Calculated properties

formula	symmetry	case	method	remark	result
Ta(NMe2)5 adsorbed on fluorinated bixbyite Y2O3(111), with 3.1 bridging F per nm²	-	associative (non-dissociative) adsorption at 0.52 nm⁻²	r²SCAN+rVV10	-	deformation energy of the surface 0.41 eV; deformation energy of the adsorbate 1.40 eV; interaction energy of the deformed adsorbate and surface -3.19 eV; nonlocal dispersion term of the adsorption energy -0.94 eV
gaseous HCOCl	-	name: formyl chloride	G0W0@ωB97X-D3(BJ)//ωB97X-D3(BJ)	-	binding energy of occupied level 1 (counted from the highest, with levels of like energy grouped) 11.8 eV; binding energy of occupied level 2 (counted from the highest, with levels of like energy grouped) 12.5 eV; binding energy of occupied level 3 (counted from the highest, with levels of like energy grouped) 12.5 eV; binding energy of occupied level 4 (counted from the highest, with levels of like energy grouped) 15.8 eV; binding energy of occupied level 5 (counted from the highest, with levels of like energy grouped) 16.7 eV; binding energy of occupied level 6 (counted from the highest, with levels of like energy grouped) 17.6 eV
α-cristobalite SiO2(101) surface with 4.9 single silanol groups per nm²	-	band of the bend of OH bonded to Si (the lower in wavenumber of 2 such; one mode per cell) at the reacting site after the step Hf-O-H* + InMe3 → Hf-O-InMe2* + CH4 (earlier: HfCl4 binds at O-H and loses Cl as HCl, then H2O replaces the grafted group's Cl with OH, releasing HCl (three times)), 1.6 nm² surface cell	rev-vdW-DF2	such values missed their lab check in r2SCAN+rVV10; the product may have lower forms	harmonic wavenumber 1019 cm-1
hydroxylated monoclinic ZrO2 (-111) facet with 4.5 μ-OH groups per nm²	-	P atom (in ClP; bonded to Cl, and to 2 O of the surface) of reacted PCl3 (split into ClP (on O) and 2 × Cl (on Zr)), coverage = 0.75/nm2	r²SCAN+rVV10	other products may be lower	bond length P-Cl 2.21 Å; shortest bond length P-O (to the surface) 1.63 Å; longest bond length P-O (to the surface) 1.74 Å; height above the adsorbate-free surface's top heavy atom 1.0 Å
reaction Ti(N(CH3)2)3(Cp)* + H* → Ti(N(CH3)2)3* + CpH* on Si-terminated C49-TiSi2(021) (axes a < c < b)	-	-	harmonic transition-state theory on r²SCAN+rVV10//rev-vdW-DF2	the same calculation in rev-vdW-DF2 missed its lab check on barriers; the path may rise further; only an estimate, as no saddle converged	log10 of the forward rate constant in s⁻¹ (200 °C, per site at unit coverages) -6.0; log10 of the forward rate constant in s⁻¹ (300 °C, per site at unit coverages) -2.4; log10 of the forward rate constant in s⁻¹ (400 °C, per site at unit coverages) 0.1; log10 of the backward rate constant in s⁻¹ (300 °C, per site at unit coverages) -7.8
nonpolar layered hexagonal AlN in which the layers are held flat, calcium substitutes for 6.25% of the cations and 2.08% of the nitrogen sites are left empty to compensate	-	fully relaxed, single Al45Ca3N47 SQS	r²SCAN+rVV10	not checked against measurements	lattice constant a 3.334 Å; lattice constant c 4.187 Å
the reaction Ni(CH2CHCH2)(Cp)* → Ni(Cp)* + CH2CHCH2* on Ni-terminated δ-Ni2Si(100) (axes b < a < c) precovered with 22.9 Ni per nm²	-	1.05 nm² cell	harmonic transition-state theory on RPBE//rev-vdW-DF2	an adsorbate's ring lies on the surface, and has nearly left its metal; an adsorbed state may be short-lived; the barrier may be too high, as the path starts above the reactants' lowest state; the program warned about an electronic state; no saddle was found on the path; may be too fast, as any rise to the separated fragments isn't counted	log10 of the forward rate constant in s⁻¹ (200 °C) 9.9; log10 of the forward rate constant in s⁻¹ (300 °C) 10.5; log10 of the forward rate constant in s⁻¹ (400 °C) 11.0
In2O3 in the amorphous phase	-	O atom (neighbours In at 2.10 Å (which has 5 O), In at 2.26 Å (6 O), In at 2.27 Å (6 O), In at 2.35 Å (6 O)), sample 7, generated by quenching, no defect introduced, smeared by 1 eV, energy axis anchored to the peak position measured for ZnO	r²SCAN with half a core hole	not checked against measurements; a learned potential made the glass	peak cross-section of the O K-edge absorption (1st of 4 peaks) 1.28 Mb; peak cross-section of the O K-edge absorption (2nd of 4 peaks) 0.72 Mb; peak cross-section of the O K-edge absorption (3rd of 4 peaks) 1.00 Mb; peak cross-section of the O K-edge absorption (4th of 4 peaks) 0.41 Mb
Al3Ni2	P-3m1, no. 164	one I atom captured by the Ni monovacancy, I with 4 Ni and 5 Al neighbors, one Al leaving its site to form the antisite Al_Ni, incl. vacancy formation, μ_I from I2(g), μ_Ni from pure Ni	RPBE on rescaled r²SCAN geometries	not checked against measurements	solution energy (without zero-point energy) 5.07 eV; solution energy (with zero-point energy from r2SCAN) 5.09 eV
O vacancy decorated with 2 H atoms near the amorphous HfO2/amorphous Al2O3 interface	-	at a depth of 0.1 Å in amorphous Al2O3 from interface 1	HISS	one site in one model; not checked against measurements	binding energy (positive if bound) relative to 2 free H atoms (charge 0 before and after) 6.20 eV; binding energy (positive if bound) relative to 2 free H atoms (Fermi level at the CBM of amorphous HfO2) 5.26 eV
the aqueous cleavage of the Y-O bond of Y(OH)2(H2O)-OSi(OH)3 (a cluster model of a silicate of Y) by HF2⁻	-	3 further explicit waters, etchant at 1 mol/L, a path on which the metal first binds the new group	LC-ωPBE-D3(BJ)/SMD//B3LYP-D4	this method missed its lab check; includes the metal's uptake of water; the metal may hold too few waters; forms with a further bridge, which can be much lower, were left out	Gibbs energy of the product complex relative to the separated reactants (25 °C) -84.4 kJ/mol
SiH3OCH3* → SiH2OCH3* + H* on Si-terminated HfSi(210) (b < c < a)	-	-	harmonic transition-state theory on RPBE//rev-vdW-DF2	-	log10 of the forward rate constant in s⁻¹ (200 °C) 12.3; log10 of the forward rate constant in s⁻¹ (300 °C) 12.5; log10 of the forward rate constant in s⁻¹ (400 °C) 12.6; log10 of the backward rate constant in s⁻¹ (300 °C, per site at unit coverages) 13.1; log10 of the reaction probability per collision from the gas (300 °C) 0.0
lone Co adatom on biaxially stretched single-layer WS2 (1.5% tensile strain)	-	-	transition-state theory on r²SCAN+rVV10	this method missed its lab check on barriers	rate per path of hopping in the easiest direction (25 °C) 0.059 s⁻¹; rate per path of hopping in the easiest direction (100 °C) 37 s⁻¹; rate per path of hopping in the easiest direction (250 °C) 56000 s⁻¹; rate per path of hopping in the easiest direction (400 °C) 3.2e+06 s⁻¹
unsupported (001) slab of rutile TiO2 (space group P42/mnm) containing 10 cation layers	-	2×2 supercell, 8 HF adsorbed on each surface per 84 Å² cell	r²SCAN+rVV10	not checked against measurements; sensitive to the arrangement of H	effective coordination number in cation layer 1 (counted from the face with the higher vacuum level) 5.3; effective coordination number in cation layer 2 (counted from the face with the higher vacuum level) 5.8; effective coordination number in cation layer 3 (counted from the face with the higher vacuum level) 5.8; effective coordination number in cation layer 4 (counted from the face with the higher vacuum level) 5.9; effective coordination number in cation layer 5 (counted from the face with the higher vacuum level) 6.0; effective coordination number in cation layer 6 (counted from the face with the higher vacuum level) 6.0
initially bare TiN(100), with N replaced by 3 F at 1.4 per nm²	-	recoil ejection of F from the surface, F sitting 2.01 Å below the top atom, 5-fold coordinated to substrate Ti, one run after a 9.946 eV kick straight out along the normal, lateral cell area 0.71 nm², 0 K	r²SCAN molecular dynamics	-	kinetic energy of the F along the normal (at 5.41 fs) 9.45 eV; kinetic energy of the F along the normal (at 11.08 fs) 8.00 eV; kinetic energy of the F along the normal (at 16.33 fs) 6.15 eV; kinetic energy of the F along the normal (at 23.67 fs) 4.47 eV; kinetic energy of the F along the normal (at 32.08 fs) 3.55 eV; kinetic energy of the F along the normal (at 39.88 fs) 2.91 eV
AlTi2N	P6_3/mmc, no. 194	bismuth substitutional on nitrogen	PBEsol on r²SCAN geometries	not checked against measurements	solution energy (against bulk Bi and N2) 11.54 eV